Calculated properties

Compound & Space group & Functional & Result \\
\hline
Sc2ZrZn & #99 & r²SCAN & main component Vzz of the EFG tensor at Zr 0.62 ×10²¹ V/m²; zirconium electric field gradient (EFG) asymmetry parameter 0.00; magnitude of the Zr quadrupole coupling constant 2.65 MHz; highest nuclear quadrupole resonance frequency of zirconium 0.796 MHz; main component Vzz of the EFG tensor at Zn -1.69 ×10²¹ V/m²; zinc electric field gradient (EFG) asymmetry parameter 0.00 \\
C13H14Cl2SiZr & #2 & r²SCAN+rVV10 & main component Vzz of the EFG tensor at Zr -2.77 ×10²¹ V/m²; zirconium electric field gradient (EFG) asymmetry parameter 0.97; magnitude of the Zr quadrupole coupling constant 11.8 MHz; highest nuclear quadrupole resonance frequency of zirconium 3.14 MHz; main component Vzz of the EFG tensor at Si -2.30 ×10²¹ V/m²; silicon electric field gradient (EFG) asymmetry parameter 0.62 \\
La8Ga2Sb & #12 & r²SCAN & main component Vzz of the EFG tensor at Ga 2.07 ×10²¹ V/m²; gallium electric field gradient (EFG) asymmetry parameter 0.48; magnitude of the Ga quadrupole coupling constant 8.55 MHz; highest nuclear quadrupole resonance frequency of gallium 4.43 MHz; main component Vzz of the EFG tensor at Sb -4.87 ×10²¹ V/m²; antimony electric field gradient (EFG) asymmetry parameter 0.75 \\
CsLi2BrCl2 & Cmcm & r²SCAN+rVV10 & main component Vzz of the EFG tensor at Cl -1.21 ×10²¹ V/m²; chlorine electric field gradient (EFG) asymmetry parameter 0.29; magnitude of the Cl quadrupole coupling constant 2.39 MHz; highest nuclear quadrupole resonance frequency of chlorine 1.21 MHz \\
K3Ac3HfS8 & #166 & r²SCAN+rVV10 & main component Vzz of the EFG tensor at Hf 2.51 ×10²¹ V/m²; hafnium electric field gradient (EFG) asymmetry parameter 0.00; magnitude of the Hf quadrupole coupling constant 205 MHz; highest nuclear quadrupole resonance frequency of hafnium 43.8 MHz \\
KCuHfTe2S & #63 & r²SCAN+rVV10 & main component Vzz of the EFG tensor at Te 7.91 ×10²¹ V/m²; tellurium electric field gradient (EFG) asymmetry parameter 0.80; main component Vzz of the EFG tensor at S -3.38 ×10²¹ V/m²; sulfur electric field gradient (EFG) asymmetry parameter 0.69; magnitude of the S quadrupole coupling constant 5.68 MHz; highest nuclear quadrupole resonance frequency of sulfur 3.06 MHz \\
Sc4CNS2 & #164 & r²SCAN & main component Vzz of the EFG tensor at C 0.48 ×10²¹ V/m²; carbon electric field gradient (EFG) asymmetry parameter 0.00; main component Vzz of the EFG tensor at N -0.18 ×10²¹ V/m²; nitrogen electric field gradient (EFG) asymmetry parameter 0.00; magnitude of the N quadrupole coupling constant 0.088 MHz; highest nuclear quadrupole resonance frequency of nitrogen 0.066 MHz \\
SrPdP2O7 & Imma & r²SCAN & main component Vzz of the EFG tensor at Sr -6.58 ×10²¹ V/m²; strontium electric field gradient (EFG) asymmetry parameter 0.38; magnitude of the Sr quadrupole coupling constant 48.6 MHz; highest nuclear quadrupole resonance frequency of strontium 8.00 MHz; main component Vzz of the EFG tensor at P 5.01 ×10²¹ V/m²; phosphorus electric field gradient (EFG) asymmetry parameter 0.71 \\
MoSCl & #216 & r²SCAN & main component Vzz of the EFG tensor at Mo 1.88 ×10²¹ V/m²; molybdenum electric field gradient (EFG) asymmetry parameter 0.00; magnitude of the Mo quadrupole coupling constant 1.00 MHz; highest nuclear quadrupole resonance frequency of molybdenum 0.301 MHz; main component Vzz of the EFG tensor at S -4.09 ×10²¹ V/m²; sulfur electric field gradient (EFG) asymmetry parameter 0.00 \\
Ba6N3H2Cl & #164 & r²SCAN+rVV10 & main component Vzz of the EFG tensor at H 0.033 ×10²¹ V/m²; hydrogen electric field gradient (EFG) asymmetry parameter 0.00; magnitude of the H quadrupole coupling constant 0.0023 MHz; highest nuclear quadrupole resonance frequency of hydrogen 0.0017 MHz; main component Vzz of the EFG tensor at Cl 1.46 ×10²¹ V/m²; chlorine electric field gradient (EFG) asymmetry parameter 0.00 \\
HfZr2Se6 & #162 & r²SCAN+rVV10 & main component Vzz of the EFG tensor at Hf -5.83 ×10²¹ V/m²; hafnium electric field gradient (EFG) asymmetry parameter 0.00; magnitude of the Hf quadrupole coupling constant 475 MHz; highest nuclear quadrupole resonance frequency of hafnium 102 MHz; main component Vzz of the EFG tensor at Zr -2.08 ×10²¹ V/m²; zirconium electric field gradient (EFG) asymmetry parameter 0.00 \\
Ta3CrB8 & #191 & r²SCAN & main component Vzz of the EFG tensor at Cr 3.11 ×10²¹ V/m²; chromium electric field gradient (EFG) asymmetry parameter 0.00; magnitude of the Cr quadrupole coupling constant 11.3 MHz; highest nuclear quadrupole resonance frequency of chromium 5.65 MHz \\
LiBaBS3 & #14 & r²SCAN & main component Vzz of the EFG tensor at Li -0.044 ×10²¹ V/m²; lithium electric field gradient (EFG) asymmetry parameter 0.36; magnitude of the Li quadrupole coupling constant 0.042 MHz; highest nuclear quadrupole resonance frequency of lithium 0.022 MHz; main component Vzz of the EFG tensor at Ba -2.55 ×10²¹ V/m²; barium electric field gradient (EFG) asymmetry parameter 0.81 \\
Ti6MnP2 & #189 & r²SCAN & main component Vzz of the EFG tensor at Mn 4.12 ×10²¹ V/m²; manganese electric field gradient (EFG) asymmetry parameter 0.00; magnitude of the Mn quadrupole coupling constant 32.9 MHz; highest nuclear quadrupole resonance frequency of manganese 9.86 MHz; main component Vzz of the EFG tensor at P 0.68 ×10²¹ V/m²; phosphorus electric field gradient (EFG) asymmetry parameter 0.00 \\
NaMg2V3O10 & P-1 & r²SCAN & main component Vzz of the EFG tensor at Na 1.17 ×10²¹ V/m²; sodium electric field gradient (EFG) asymmetry parameter 0.33; magnitude of the Na quadrupole coupling constant 2.95 MHz; highest nuclear quadrupole resonance frequency of sodium 1.50 MHz \\
WMo2Te4Se2 & #156 & r²SCAN+rVV10 & main component Vzz of the EFG tensor at W -16.4 ×10²¹ V/m²; tungsten electric field gradient (EFG) asymmetry parameter 0.00 \\
Ti4FeSi & P4/mcc & r²SCAN & main component Vzz of the EFG tensor at Ti 1.73 ×10²¹ V/m²; titanium electric field gradient (EFG) asymmetry parameter 0.72; magnitude of the Ti quadrupole coupling constant 10.4 MHz; highest nuclear quadrupole resonance frequency of titanium 2.10 MHz; main component Vzz of the EFG tensor at Fe -6.19 ×10²¹ V/m²; iron electric field gradient (EFG) asymmetry parameter 0.00 \\
MgMnSe2 & #160 & r²SCAN+rVV10 & main component Vzz of the EFG tensor at Mg 0.124 ×10²¹ V/m²; magnesium electric field gradient (EFG) asymmetry parameter 0.30; magnitude of the Mg quadrupole coupling constant 0.599 MHz; highest nuclear quadrupole resonance frequency of magnesium 0.177 MHz; main component Vzz of the EFG tensor at Mn -0.28 ×10²¹ V/m²; manganese electric field gradient (EFG) asymmetry parameter 0.40 \\
Ca3ZnSi2 & #62 & r²SCAN & main component Vzz of the EFG tensor at Zn 9.90 ×10²¹ V/m²; zinc electric field gradient (EFG) asymmetry parameter 0.00; magnitude of the Zn quadrupole coupling constant 29.2 MHz; highest nuclear quadrupole resonance frequency of zinc 8.76 MHz \\
MnSb2O6Te & #15 & r²SCAN+U & main component Vzz of the EFG tensor at Mn 10.8 ×10²¹ V/m²; manganese electric field gradient (EFG) asymmetry parameter 0.86; magnitude of the Mn quadrupole coupling constant 85.9 MHz; highest nuclear quadrupole resonance frequency of manganese 23.3 MHz; main component Vzz of the EFG tensor at Sb -35.3 ×10²¹ V/m²; antimony electric field gradient (EFG) asymmetry parameter 0.10 \\
C16H16Se2 & #14 & r²SCAN+rVV10 & main component Vzz of the EFG tensor at Se -59.5 ×10²¹ V/m²; selenium electric field gradient (EFG) asymmetry parameter 0.46 \\
RbHgRhCl6 & #149 & r²SCAN+rVV10 & main component Vzz of the EFG tensor at Rb -3.26 ×10²¹ V/m²; rubidium electric field gradient (EFG) asymmetry parameter 0.00; magnitude of the Rb quadrupole coupling constant 10.5 MHz; highest nuclear quadrupole resonance frequency of rubidium 5.26 MHz; main component Vzz of the EFG tensor at Rh 0.46 ×10²¹ V/m²; rhodium electric field gradient (EFG) asymmetry parameter 0.00 \\
YScOSe2 & P4/nmm & r²SCAN & main component Vzz of the EFG tensor at O 1.03 ×10²¹ V/m²; oxygen electric field gradient (EFG) asymmetry parameter 0.00; magnitude of the O quadrupole coupling constant 0.641 MHz; highest nuclear quadrupole resonance frequency of oxygen 0.192 MHz \\
Pb2LaAgS4 & #63 & r²SCAN+rVV10 & main component Vzz of the EFG tensor at Ag -4.54 ×10²¹ V/m²; silver electric field gradient (EFG) asymmetry parameter 0.65; main component Vzz of the EFG tensor at Pb -1.08 ×10²¹ V/m²; lead electric field gradient (EFG) asymmetry parameter 0.84; main component Vzz of the EFG tensor at La -13.6 ×10²¹ V/m²; lanthanum electric field gradient (EFG) asymmetry parameter 0.33 \\
Ruddlesden-Popper K3Cu2F7 & - & r²SCAN+U & main component Vzz of the EFG tensor at Cu 30.1 ×10²¹ V/m²; copper electric field gradient (EFG) asymmetry parameter 0.00; magnitude of the Cu quadrupole coupling constant 160 MHz; highest nuclear quadrupole resonance frequency of copper 80.0 MHz \\
Zr3N2S & #194 & r²SCAN & main component Vzz of the EFG tensor at N -0.34 ×10²¹ V/m²; nitrogen electric field gradient (EFG) asymmetry parameter 0.00; magnitude of the N quadrupole coupling constant 0.166 MHz; highest nuclear quadrupole resonance frequency of nitrogen 0.125 MHz; main component Vzz of the EFG tensor at S 4.53 ×10²¹ V/m²; sulfur electric field gradient (EFG) asymmetry parameter 0.00 \\
Hf3C2S & P63/mmc & r²SCAN & main component Vzz of the EFG tensor at C 0.65 ×10²¹ V/m²; carbon electric field gradient (EFG) asymmetry parameter 0.00; main component Vzz of the EFG tensor at S 3.30 ×10²¹ V/m²; sulfur electric field gradient (EFG) asymmetry parameter 0.00; magnitude of the S quadrupole coupling constant 5.54 MHz; highest nuclear quadrupole resonance frequency of sulfur 2.77 MHz \\
Pt8Sn & #139 & r²SCAN & main component Vzz of the EFG tensor at Sn 0.43 ×10²¹ V/m²; tin electric field gradient (EFG) asymmetry parameter 0.00 \\
Tl2NpO2Cl4 & #12 & r²SCAN+U & main component Vzz of the EFG tensor at Cl -6.44 ×10²¹ V/m²; chlorine electric field gradient (EFG) asymmetry parameter 0.58; magnitude of the Cl quadrupole coupling constant 12.7 MHz; highest nuclear quadrupole resonance frequency of chlorine 6.71 MHz \\
Rb2Al2SnSi & P4mm & r²SCAN & main component Vzz of the EFG tensor at Si -2.00 ×10²¹ V/m²; silicon electric field gradient (EFG) asymmetry parameter 0.00 \\
Fr2NaMoF6 & Fm-3m & r²SCAN+U & main component Vzz of the EFG tensor at Fr 0.00 ×10²¹ V/m²; main component Vzz of the EFG tensor at Na 0.00 ×10²¹ V/m²; main component Vzz of the EFG tensor at Mo 0.00 ×10²¹ V/m²; main component Vzz of the EFG tensor at F 8.01 ×10²¹ V/m²; fluorine electric field gradient (EFG) asymmetry parameter 0.00 \\
V4SnGeN2 & #187 & r²SCAN & main component Vzz of the EFG tensor at N -0.17 ×10²¹ V/m²; nitrogen electric field gradient (EFG) asymmetry parameter 0.00; magnitude of the N quadrupole coupling constant 0.085 MHz; highest nuclear quadrupole resonance frequency of nitrogen 0.064 MHz \\